First-principles data

According to LDA, Ge3N4 (I-43d) has a theoretical energy gap of 1.91 eV. At the r²SCAN level, Y2NbVO8 (I-4) shows a theoretical energy gap of 3.25 eV. According to rev-vdW-DF2, MgCdO2 (R-3m) (+1% biaxial strain in the (0001) plane) has a theoretical energy gap of 1.31 eV. At the HSE06 level, La2ZrN3 (P-3m1) shows a theoretical energy gap of 0.00 eV. According to LDA, ReSeTe (P3m1) (on the lattice of CrSeTe) has a theoretical energy gap of 0.00 eV. At the WC level, Hf2V3Cu (R-3m) (in the unit cell of Hf2V3Pt) shows a theoretical energy gap of 0.00 eV. According to GLLB-SC, Na2TaBiO6 (R3) (biaxially strained by +0.8% in the (0001) plane) has a theoretical energy gap of 2.94 eV. According to HSE06, V4CN (P-3m1) has a theoretical energy gap of 0.00 eV. According to LAK, Hf3CN2 (I4/mmm) has a theoretical energy gap of 0.00 eV. At the sX-LDA level, CdZn2HgSeTe3 (Cm) (+2% biaxial strain in the (001) plane) shows a theoretical energy gap of 0.92 eV. At the HSE06 level, Ba4Sr2ZrO8 (I4/mmm) shows a theoretical energy gap of 4.17 eV. At the HSE06 level, MnAu5 (P-62m) shows a theoretical energy gap of 0.00 eV. According to HSE06+D3, Ba2I3Br (P-4m2) has a theoretical energy gap of 4.61 eV. At the PBEsol+DMFT level, SrNiCuSi (R3m) shows a theoretical energy gap of 0.00 eV. According to PBEsol, MgZnSSe (R3m) (biaxially strained by +3% in the (10-10) plane) has a theoretical energy gap of 1.26 eV. According to LDA, KSr2O6I (R-3) (+1.5% biaxial strain parallel to (11-20), zero out-of-plane strain) has a theoretical energy gap of 1.94 eV.